crystal & system & functional & remark & result \\
\hline
wurtzite Ga$_{0.75}$Sc$_{0.25}$N doped with 25% Al on the cation sites & stress-free, single Ga$_{24}$Sc$_{12}$Al$_{12}$N$_{48}$ special quasirandom structure, collective polarization reversal through the hexagonal-BN-like intermediate & HSE06 on r2SCAN+rVV10 geometries & - & computed bandgap (at the transition state) 3.15 eV \\
Pb-substituted polar orthorhombic ZrO$_{2}$ with Pb on 3.12% of cation sites and 1.56% of the O sites vacant to compensate it & stress-free, single Zr$_{31}$PbO$_{63}$ special quasirandom structure, collective polarization reversal through the nonpolar tetragonal intermediate & HSE06 on r2SCAN+rVV10 geometries & - & computed bandgap (at the transition state) 4.01 eV \\
perovskite (SrTiO$_{3}$)_8 containing 3 substitutional Sn at Ti positions & space group P1, single quasi-random configuration, relaxed stress-free cell & HSE06 on r2SCAN+rVV10 geometries & not checked against measurements & computed bandgap 3.71 eV \\
tetragonal (P42/nmc) ZrO$_{2}$ doped with 18.8 at.% Si (cation basis) & zero external stress, random alloy modelled by one Zr$_{26}$Si$_{6}$O$_{64}$ SQS & DFT (LDA) & not checked against measurements; the tetragonal cell is distorted, and is tetragonal only on average & computed bandgap (counting any defect levels) 3.66 eV \\
Ca/V co-doped zinc-blende AlN (8.33% Ca and 4.17% V, as fractions of cation sites) & zero external stress, random alloy modelled by one Al$_{42}$Ca$_{4}$V$_{2}$N$_{48}$ SQS & HSE06 on r2SCAN+rVV10 geometries & this method missed its lab check & computed bandgap (counting any defect levels) 1.58 eV \\
Al-substituted polar orthorhombic ZrO$_{2}$ with Al on 6.25% of cation sites and 1.56% of the O sites vacant to compensate it & (001)-oriented film at -1% biaxial strain, single Zr$_{30}$Al$_{2}$O$_{63}$ special quasirandom structure, lowest unconstrained polarization-switching path found for 32 formula units & HSE06 on r2SCAN+rVV10 geometries & - & computed bandgap (at the transition state) 5.21 eV \\
bilayer of α-In2Se3-type Ga2Se3 (fourfold side down) in AbBcA BcCaB stacking & stacking listed bottom to top, anions in uppercase & HSE06 on r2SCAN+rVV10 geometries & not checked against measurements & computed bandgap 0.60 eV \\
wurtzite GaN with In on 41.7% of the cation sites & stress-free, one quasi-random Ga28In20N48 cell & hybrid DFT (HSE06) & this method missed its lab check & computed bandgap (counting any defect levels) 1.88 eV \\
antipolar orthorhombic (Pbca) Hf0.5Zr0.5O2 with Ga on 3.12% of the cation sites and Ta on 3.12% of the cation sites & stress-free, one quasi-random Hf15Zr15GaTaO64 cell & HSE06 on r2SCAN+rVV10 geometries & not checked against measurements & computed bandgap (counting any defect levels) 5.29 eV \\
monoclinic (P21/c) HfO2 with Al on 6.25% of the cation sites, Ce on 3.12% of the cation sites and compensating vacancies on 1.56% of the O sites & stress-free, one quasi-random Hf29Al2CeO63 cell & DFT (LDA) & not checked against measurements & computed bandgap (counting any defect levels) 2.10 eV \\
layered hexagonal GaN (layers constrained to be planar) co-doped with 2.08% Be on the cation sublattice and 2.08% O on the anion sublattice & zero external stress, random alloy modelled by one Ga$_{47}$BeN$_{47}$O SQS & r2SCAN+rVV10 & the same calculation in HSE06 missed its lab check & computed bandgap (counting any defect levels) 1.91 eV \\
wurtzite AlN doped with 8.33% Sc on the cation sites & (0001) growth plane, +3% biaxial strain, disorder represented by a single quasi-random Al$_{44}$Sc$_{4}$N$_{48}$ supercell & DFT (r2SCAN) & the same calculation in HSE06 missed its lab check & computed bandgap (counting any defect levels) 4.14 eV \\
anatase TiO2 with 1 Ca for Ti and 1 O vacancy in 12 formula units & lowest arrangement found, stress-free, space group Cm & HSE06 on r2SCAN+rVV10 geometries & not checked against measurements & computed bandgap 4.19 eV \\
perovskite (SrTiO$_{3}$)_4 containing 1 substitutional Zr at Ti positions & (001) film coherently strained to SrVO$_{3}$, space group P4 & DD-PBE0 on r2SCAN+rVV10 geometries & not checked against measurements; for one orientation of the dopants & computed bandgap 3.88 eV \\
Ga-substituted polar orthorhombic HfO$_{2}$ with Ga on 18.8% of cation sites and 4.69% of the O sites vacant to compensate it & zero external stress, random alloy modelled by one Hf$_{26}$Ga$_{6}$O$_{61}$ SQS & DFT (r2SCAN) & not checked against measurements & computed bandgap (counting any defect levels) 4.26 eV \\
rock-salt MgO with 4 Be for Mg in 16 formula units & one quasi-random cell, (111) film at -1% biaxial strain, space group P1 & DD-PBE0 on r2SCAN+rVV10 geometries & not checked against measurements; for one orientation of the dopants & computed bandgap 8.01 eV \\
O-deficient t-Hf$_{0.5}$Zr$_{0.5}$O$_{2}$ (P42/nmc) with 3.12% of O sites vacant and uncompensated & zero external stress, random alloy modelled by one Hf$_{16}$Zr$_{16}$O$_{62}$ SQS & hybrid DFT (HSE06) & not checked against measurements & computed bandgap (counting any defect levels) 1.96 eV \\
Hf$_{0.75}$Zr$_{0.25}$O$_{2}$ in the monoclinic P21/c structure with 3.12% O-site vacancies, uncompensated & zero external stress, random alloy modelled by one Hf$_{24}$Zr$_{8}$O$_{62}$ SQS & HSE06 on r2SCAN+rVV10 geometries & not checked against measurements & computed bandgap (counting any defect levels) 1.86 eV \\
m-ZrO$_{2}$ (space group P21/c) with substitutional Y at 6.25% and Ga at 6.25% of cation sites plus charge-compensating vacancies at 3.12% of O sites & zero external stress, random alloy modelled by one Zr$_{28}$Y$_{2}$Ga$_{2}$O$_{62}$ SQS & HSE06 on r2SCAN+rVV10 geometries & not checked against measurements & computed bandgap (counting any defect levels) 5.24 eV \\
(In, Nb) co-doped SrTiO$_{3}$ perovskite (1 In and 1 Nb on Ti sites per 4 f.u.) & most favorable arrangement found, P1 symmetry, no external stress & DD-PBE0 on r2SCAN+rVV10 geometries & not checked against measurements & computed bandgap 4.10 eV \\
tetragonal polymorph of Hf$_{0.5}$Zr$_{0.5}$O$_{2}$ (P42/nmc) with 3.12% of its cation sites taken by Lu and 3.12% by Ta & zero external stress, random alloy modelled by one Hf$_{15}$Zr$_{15}$LuTaO$_{64}$ SQS & r2SCAN+rVV10 & not checked against measurements & computed bandgap (counting any defect levels) 4.27 eV \\
ZrO$_{2}$, polar orthorhombic phase (Pca21) & (111) film, ε$_{biax}$ = 0%, homogeneous ferroelectric switching with a tetragonal intermediate structure & HSE06 on r2SCAN+rVV10 geometries & - & computed bandgap (at the transition state) 5.82 eV \\
Al$_{0.67}$Sc$_{0.33}$N (zinc blende, compensating vacancies: 2.08% of cation sites, 2.08% of N sites) & zero external stress, random alloy modelled by one Al$_{31}$Sc$_{16}$N$_{47}$ SQS & r2SCAN+rVV10 & the same calculation in HSE06 missed its lab check & computed bandgap (counting any defect levels) 0.90 eV \\
Pca2₁ Hf$_{0.5}$Zr$_{0.5}$O$_{2}$ with 9.38% Ge on the cation sites & zero external stress, random alloy modelled by one Zr$_{15}$Hf$_{14}$Ge$_{3}$O$_{64}$ SQS & DFT (LDA) & not checked against measurements & computed bandgap (counting any defect levels) 3.83 eV \\